Simulation summary

formula & case & method & remark & nearest-neighbor Al-Ti distance across the interface [Å] \\
\hline
coincidence interface of Al(111) with Ti(0001) & commensurate 13:12 supercell, rotated 16.1°, with Ti strained 0.2%/0.2% & r2SCAN meta-GGA & an idealized interface; a lower structure may exist; the misfit has moved into the conductor & 2.80 \\